With r²SCAN+U+rVV10 shifted to the HSE06 gap, we obtain for FeC$_4$O$_4$·2H$_2$O [R$\bar{3}$] a n(E ⊥ c) at 589 nm of 1.82 and a c-axis refractive index at 589 nm of 1.80.

Calculations on Cs2HgPdCl6 [I4/mmm] with r²SCAN+rVV10 shifted to the HSE06 gap yield a n(E ⊥ c) at 589 nm of 2.23 and a c-axis refractive index at 589 nm of 2.70.

Calculations on AgRuCl6 [R-3] with r²SCAN shifted to the HSE06 gap yield a n(E ⊥ c) at 589 nm of 2.08 and a c-axis refractive index at 589 nm of 2.05.

With r²SCAN+rVV10 shifted to the HSE06 gap, we obtain for LaTeCl [Pnma] a refractive index at 589 nm for light polarized along a of 3.08, an index of refraction along b at a wavelength of 589 nm of 3.08 and a c-axis refractive index at 589 nm of 2.87.

With r²SCAN shifted to the HSE06 gap, we obtain for Tl$_2$Ca$_2$O$_5$ [Cmc2$_1$] a refractive index at 589 nm for light polarized along a of 2.25, an index of refraction along b at a wavelength of 589 nm of 2.30 and a c-axis refractive index at 589 nm of 2.39.

With r²SCAN shifted to the HSE06 gap, we obtain for Rb2BaPa2O7 [I4/mmm] a n(E ⊥ c) at 589 nm of 1.87 and a c-axis refractive index at 589 nm of 1.92.

Calculations on Li$_4$CoF$_6$ [Cmcm] with r²SCAN+U shifted to the HSE06 gap yield a refractive index at 589 nm for light polarized along a of 1.48, an index of refraction along b at a wavelength of 589 nm of 1.46 and a c-axis refractive index at 589 nm of 1.46.

With r²SCAN+rVV10 shifted to the HSE06 gap, we obtain for C$_2$H$_9$AsN$_4$O$_4$S [P$\bar{1}$] a real part of the refractive index at 589 nm with the electric field 44° off the a axis of 1.56, a principal refractive index at 589 nm (32° from b) of 1.80 and a refractive index at 48° from [001] at a wavelength of 589 nm of 1.84.

Calculations on PbB2O3F2 [P31m] with r²SCAN shifted to the HSE06 gap yield a n(E ⊥ c) at 589 nm of 1.81 and a c-axis refractive index at 589 nm of 1.83.

With r²SCAN+U shifted to the HSE06 gap, we obtain for CaFe$_2$AmO$_6$ [P2$_1$] an index of refraction along b at a wavelength of 589 nm of 2.52, a refractive index at 589 nm for light polarized along a of 2.65 and a c-axis refractive index at 589 nm of 2.67.

With r²SCAN+rVV10 shifted to the HSE06 gap, we obtain for Ba$_3$As$_2$O [Pbam] a refractive index at 589 nm for light polarized along a of 3.05, an index of refraction along b at a wavelength of 589 nm of 2.84 and a c-axis refractive index at 589 nm of 2.91.

Calculations on CaTi$_2$TeO$_8$ [C2/m] with r²SCAN shifted to the HSE06 gap yield a refractive index at 589 nm for light polarized along a of 1.98, an index of refraction along b at a wavelength of 589 nm of 2.08 and a n(589 nm, E ⊥ ab) of 2.18.